## orthorhombic HfMoAl in Pnma
r2SCAN results
Drude plasma frequency: 3.56 eV
rms band velocity at the Fermi level: 4.16 ×10⁵ m/s
product of electrical resistivity ρ and carrier mean free path λ: 16.7 ×10⁻¹⁶ Ω m²
lowest plasma frequency ω_p: 2.69 eV
maximum plasma energy ħω_p: 4.64 eV
ρλ product along the best axis: 9.97 ×10⁻¹⁶ Ω m²